Computed values

compound, system, method, remark, result
"α-cristobalite SiO2(101) with 4.9 F per nm², after replacing 3.7 O per nm² by 2 F each", "reaction O(surface) + 2 HF(g) → 2 F(surface) + H2O(g), 1.63 nm² cell", rev-vdW-DF2//r2SCAN+rVV10, not checked against measurements, "avg. reaction energy, zero to current coverage -0.72 eV; mean reaction energy between 2.5 nm⁻² and this coverage -0.60 eV"
"initially bare Ge(100), with buckled dimers (p(2×2)), after adsorbing 4.7 H per nm²", "reaction H(g) → H(surface), 1.28 nm² cell", r2SCAN+rVV10, this method missed its lab check on metals, "avg. reaction energy, zero to current coverage -2.98 eV"
initially bare wurtzite ZnO(10-10) after replacing 1.5 O per nm² by 2 Cl apiece, "reaction O(surface) + Cl2(g) → 2 Cl(surface) + 1/2 O2(g), surface unit cell of 1.34 nm²", HSE06//r2SCAN+rVV10, not checked against measurements, "avg. reaction energy, zero to current coverage -1.59 eV"
"rearranged form of bare β-Ga2O3(010), after replacing 0.7 O per nm² by 2 Cl each", "reaction O(surface) + 2 HCl(g) → 2 Cl(surface) + H2O(g), 1.37 nm² cell", RPBE//r2SCAN+rVV10, "not checked against measurements; a rebuilt layer, which a real surface needn't reach", "avg. reaction energy, zero to current coverage -2.05 eV"
"O-covered Al(100) at a coverage of 25.1 O atoms/nm², starting from the clean surface", "reaction O(g) → O(surface), surface unit cell of 1.27 nm²", r2SCAN+rVV10, "this method missed its lab check; a rebuilt layer, which a real surface needn't reach", "avg. reaction energy, zero to current coverage -8.07 eV"
Ru(0001) precovered with 1/4 ML O in hcp hollow sites (2×2) after adsorption of 23.8 F atoms per nm², "reaction HF(g) → F(surface) + 1/2 H2(g), surface unit cell of 1.01 nm²", r2SCAN+rVV10, "this method missed its lab check; a rebuilt layer, which a real surface needn't reach", "avg. reaction energy, zero to current coverage 0.22 eV"
"(010) face of orthorhombic NiSi (Pnma, b shortest), initially bare, with chlorine adsorbed at an areal density of 10.6 atoms nm⁻²", "reaction 1/2 Cl2(g) → Cl(surface), surface unit cell of 1.13 nm²", RPBE//r2SCAN+rVV10, "not checked against measurements; a rebuilt layer, which a real surface needn't reach; the starting surface has a lower form", "avg. reaction energy, zero to current coverage -1.41 eV; mean reaction energy between 7.1 nm⁻² and this coverage -1.01 eV"
initially bare amorphous Al2O3 surface at an adsorbed HF coverage of 9.9 nm⁻², "reaction HF(g) → HF(surface, split or whole), surface unit cell of 1.11 nm²", r2SCAN+rVV10, "not checked against measurements; a rebuilt layer, which a real surface needn't reach; one patch of a glass that a learned potential made; the slab may be too thin", "avg. reaction energy, zero to current coverage -1.62 eV; mean reaction energy between 7.2 nm⁻² and this coverage -1.33 eV"
"fluorine-modified β-Si3N4(10-10), obtained from the clean surface by replacing 3.0 N/nm² with 3 F apiece", "reaction N(surface) + 3/2 F2(g) → 3 F(surface) + 1/2 N2(g), surface unit cell of 1.32 nm²", RPBE//r2SCAN+rVV10, "not checked against measurements; a rebuilt layer, which a real surface needn't reach", "avg. reaction energy, zero to current coverage -12.80 eV"
"Br-covered Ag(100) at a coverage of 12.0 Br atoms/nm², starting from the clean surface", "reaction Br(g) → Br(surface), surface unit cell of 1.33 nm²", rev-vdW-DF2//r2SCAN+rVV10, "r2SCAN+rVV10 missed its lab check; a rebuilt layer, which a real surface needn't reach", "avg. reaction energy, zero to current coverage -2.46 eV"
pristine GaN(10-10) after adsorption of 6.1 HCl/nm², "reaction HCl(g) → HCl(surface, split or whole), surface unit cell of 0.99 nm²", HSE06//r2SCAN+rVV10, not checked against measurements, "avg. reaction energy, zero to current coverage -2.77 eV; mean reaction energy between 4.1 nm⁻² and this coverage -2.28 eV"
"F-terminated rutile SnO2(110) (terminal fluorine 4.7 nm⁻², bridging fluorine 4.7 nm⁻²) with HF then adsorbed at a coverage of 3.1 nm⁻²", "reaction HF(g) → HF(surface, split or whole), surface unit cell of 1.29 nm²", r2SCAN+rVV10, "not checked against measurements; a rebuilt layer, which a real surface needn't reach; sensitive to the slab's thickness", "avg. reaction energy, zero to current coverage -0.57 eV; mean reaction energy between 1.6 nm⁻² and this coverage -0.65 eV"
clean GaAs(110) surface after uptake of 4.4 Cl atoms/nm², "reaction 1/2 Cl2(g) → Cl(surface), surface unit cell of 1.35 nm²", rev-vdW-DF2//r2SCAN+rVV10, "r2SCAN+rVV10 missed its lab check on metals; a rebuilt layer, which a real surface needn't reach", "avg. reaction energy, zero to current coverage -1.75 eV; mean reaction energy between 3.0 nm⁻² and this coverage -1.80 eV"
"initially bare Cu(110), after adsorbing 1.4 H per nm²", "reaction H(g) → H(surface), 0.72 nm² cell", RPBE//r2SCAN+rVV10, r2SCAN+rVV10 missed its lab check, "avg. reaction energy, zero to current coverage -2.27 eV"
"AlN(10-10), with one F on each top Al and one H on each top N, after replacing 4.3 N per nm² by 3 F each", "reaction N(surface) + 3 HF(g) → 3 F(surface) + NH3(g), 0.93 nm² cell", HSE06//r2SCAN+rVV10, "not checked against measurements; a rebuilt layer, which a real surface needn't reach", "avg. reaction energy, zero to current coverage -2.55 eV; mean reaction energy between 3.2 nm⁻² and this coverage -3.15 eV"
"hydroxylated bixbyite In2O3(111) surface bearing 3.4 bridging OH/nm², after 2.3 OH/nm² were substituted by Br", "reaction OH(surface) + 1/2 Br2(g) → Br(surface) + 1/2 O2(g) + 1/2 H2(g), surface unit cell of 1.78 nm²", rev-vdW-DF2//r2SCAN+rVV10, not checked against measurements, "avg. reaction energy, zero to current coverage 0.98 eV"